Computed values

crystal & symmetry & method & result \\
\hline
NbSe$_2$S & P2$_1$/m & r²SCAN+rVV10 & abs(C$_Q$) for S 4.22 MHz; frequency of the uppermost S NQR line 2.20 MHz \\
VNiPt$_4$ & C2/m & r2SCAN & abs(C$_Q$) for Ni 6.17 MHz; frequency of the uppermost Ni NQR line 3.19 MHz \\
Pr$_2$MgNi$_2$ & P4/mbm & r2SCAN & abs(C$_Q$) for Ni 14.0 MHz; frequency of the uppermost Ni NQR line 7.01 MHz \\
Mn$_3$Cr$_2$Si$_3$O$_{12}$ garnet & - & r²SCAN+U & abs(C$_Q$) for Cr 1.45 MHz; frequency of the uppermost Cr NQR line 0.727 MHz; principal EFG component V$_{zz}$ at the Si site -1.75 ×10²¹ V/m²; η$_Q$(Si) 0.00; principal EFG component V$_{zz}$ at the O site 5.61 ×10²¹ V/m²; η$_Q$(O) 0.44 \\
La$_2$Fe$_3$Ni & R$\bar{3}$m & r2SCAN & abs(C$_Q$) for Ni 7.10 MHz; frequency of the uppermost Ni NQR line 3.55 MHz; principal EFG component V$_{zz}$ at the Fe site -7.45 ×10²¹ V/m²; η$_Q$(Fe) 0.34 \\
Ba$_2$PdZn$_6$ & P$\bar{3}$m1 & r2SCAN & abs(C$_Q$) for Pd 14.1 MHz; frequency of the uppermost Pd NQR line 4.22 MHz; principal EFG component V$_{zz}$ at the Zn site -4.27 ×10²¹ V/m²; η$_Q$(Zn) 0.11; abs(C$_Q$) for Zn 12.6 MHz; frequency of the uppermost Zn NQR line 3.77 MHz \\
BaAl2Se4 & Cccm & r²SCAN+rVV10 & abs(C$_Q$) for Al 2.66 MHz; frequency of the uppermost Al NQR line 0.790 MHz \\
Ca2GeO4 & Fddd & r2SCAN & abs(C$_Q$) for Ge 27.1 MHz; frequency of the uppermost Ge NQR line 4.34 MHz; principal EFG component V$_{zz}$ at the O site 7.97 ×10²¹ V/m²; η$_Q$(O) 0.29; abs(C$_Q$) for O 4.94 MHz; frequency of the uppermost O NQR line 1.46 MHz \\
Mo2Fe3B2 & Cmmm & r2SCAN & abs(C$_Q$) for B 0.245 MHz; frequency of the uppermost B NQR line 0.126 MHz \\
K3SbSeS3 & R3c & r²SCAN+rVV10 & abs(C$_Q$) for Sb 8.25 MHz; frequency of the uppermost Sb NQR line 2.47 MHz; principal EFG component V$_{zz}$ at the Se site 47.3 ×10²¹ V/m²; η$_Q$(Se) 0.00; principal EFG component V$_{zz}$ at the S site 19.8 ×10²¹ V/m²; η$_Q$(S) 0.05 \\
NiCrO4 & Cmcm & r²SCAN+U & abs(C$_Q$) for Cr 7.20 MHz; frequency of the uppermost Cr NQR line 3.78 MHz \\
La$_2$Rh$_8$As & Amm2 & r2SCAN & abs(C$_Q$) for As 32.1 MHz; frequency of the uppermost As NQR line 16.1 MHz \\
Gd$_3$MgAlS$_7$ & P6$_3$ & r2SCAN & abs(C$_Q$) for Mg 0.447 MHz; frequency of the uppermost Mg NQR line 0.134 MHz; principal EFG component V$_{zz}$ at the Al site -0.25 ×10²¹ V/m²; η$_Q$(Al) 0.00; abs(C$_Q$) for Al 0.880 MHz; frequency of the uppermost Al NQR line 0.264 MHz \\
LaIn$_2$AlSe$_6$ & C2/c & r²SCAN+rVV10 & abs(C$_Q$) for In 167 MHz; frequency of the uppermost In NQR line 27.3 MHz; principal EFG component V$_{zz}$ at the Al site -1.97 ×10²¹ V/m²; η$_Q$(Al) 0.55; abs(C$_Q$) for Al 7.00 MHz; frequency of the uppermost Al NQR line 2.00 MHz \\
Ca$_2$MnNi$_4$As$_3$ & P$\bar{4}$m2 & r2SCAN & abs(C$_Q$) for Mn 17.4 MHz; frequency of the uppermost Mn NQR line 5.22 MHz \\
Ba$_3$O$_2$S & P$\bar{3}$m1 & r2SCAN & abs(C$_Q$) for S 2.41 MHz; frequency of the uppermost S NQR line 1.21 MHz \\